Calculated properties

hybrid DFT (HSE06) gives Mo on In's site in In3AlAs4 (space group P-43m) (an ordered alloy) a nearest-neighbour Mo–As distance, charge state 0 of 2.53 Å and an off-center displacement of Mo (charge state 0) of 0.04 Å.